Simulation summary

Compound, Symmetry, Case, Method, Remark, Result
orthorhombic CuYO3, Pbcm, "(010) surface, 18.2-Å-thick slab", HSE06, -, mean nearest-neighbour (NN) spacing 1.902 Å; film thickness measured between the outermost atomic centers 16.41 Å; closest atom–atom distance 1.786 Å
cubic SnTi3, Pm-3m, -, r2SCAN, -, DOS within ~0.4 eV of E_F 1.349 states/eV per atom
Pd5S2, P-1, "Mn substituting for Pd (10-fold site), 1 in 20", r2SCAN, -, substitution energy E_sub -1.0 eV
trigonal VMo3S5Se3, P3m1, "neutral point defect Se_i, 36-atom supercell, referenced to the pure elements", rVV10, -, defect formation enthalpy ΔH_f 1.8 eV
Sc8Hf2Zr, P-1, "(001) surface, 13.7 Å film", PBEsol, -, vacuum work function 3.1 eV
NiAs-type SnCu, P63/mmc, -, HSEsol, -, calculated band-gap energy 0.0 eV
La3Au3Zn8, P-1, "neutral Au interstitial, 28-atom cell", vdW-DF-cx, -, DOS within ~0.4 eV of E_F 0.497 states/eV per atom
SrAu2AgGe, Imm2, -, v2-sregTM, -, calculated band-gap energy 0.0 eV
rhombohedral Hf2CSe, R3m, "point defect Sn_Hf (site 1 of 2), on 1 of 14 sublattice sites", HSE06, -, DOS within ~0.4 eV of E_F 0.173 states/eV per atom
orthorhombic CdSiAsP, I212121, "neutral point defect V_P, 32 atoms per supercell", HSE06, -, calculated largest E_g near the Fermi energy 0.329 eV; calculated HOMO-LUMO gap 0.000 eV
monoclinic Ag2Ca3Ba2, C2/m, "(110) surface, 12.6-Å-thick slab", MS0, doubtful: it includes the strain energy of another functional's geometry, surface energy σ 0.5 J/m²
AgRu5Y6, -, "(001)-oriented film, ~7 Å slab cut parallel to {110} of the cubic parent structure, with Os occupying the outermost Ru sites", PBEsol, -, mean nearest-neighbour (NN) spacing 2.872 Å; geometric thickness (center to center of the outermost atoms) 5.065 Å; distance from a substituted site to the nearest host atom in the film 2.793 Å
monoclinic Al8Cu2Pt2Ca3Sr, Cm, -, r²SCAN+SOC, -, DOS within ~0.4 eV of E_F 0.376 states/eV per atom
Ti4AgIn3, Fmmm, -, TM, -, DOS within ~0.4 eV of E_F 1.034 states/eV per atom
monoclinic MoWNbSe6, Cm, "2D form, 1L", rVV10, -, energy of cleavage 0.5 J/m²
monoclinic CuLaSrTe3, P21/m, "(010) surface, 8.7-Å-thick slab", r2SCAN, -, EA 3.2 eV